Calculated properties

Q: What does r²SCAN+rVV10 give for SnCsCl5 (P-1, triclinic)?
A: The calculated band gap E_g is 3.1 eV.

Task: estimate the PBE result for IrNi (I4_1/amd, tetragonal).
Answer: D_calc 16.40 g/cc, formation energy ΔE_cp relative to the most competing phases -37 meV/atom, cohesive energy (E_coh) 6.08 eV/atom and density of states at the Fermi energy 1.14 per eV per atom

Task: estimate the r²SCAN+rVV10 result for ThSb2 (P4/nmm, tetragonal).
Answer: modulus of rigidity (G) 35 GPa and E-modulus 91 GPa

Task: estimate the r²SCAN+D4 result for C2NS2Cl3 (P2_1/m, monoclinic).
Answer: formation enthalpy 0.0 eV/atom

Q: What does HSE06 give for PdCu2F6 (P2_1/c, monoclinic)?
A: The calculated minimum direct band gap is 3.36 eV.

Q: What does r²SCAN, calibrated give for BiSbSi2Se6 (R3, rhombohedral) (element: Sb)?
A: The antimony-121 chemical isomer shift is -8.26 mm/s.

Task: estimate the r2SCAN result for SnScKO4 (Pm, monoclinic).
Answer: D_calc 4.02 g/cc, formation energy ΔE_cp relative to the most competing phases 46 meV/atom and cohesive energy (E_coh) 5.31 eV/atom

Task: estimate the PBE result for LuOF (P4/nmm).
Answer: D_calc 8.54 g/cc, formation energy ΔE_cp relative to the most competing phases 100 meV/atom and cohesive energy (E_coh) 6.51 eV/atom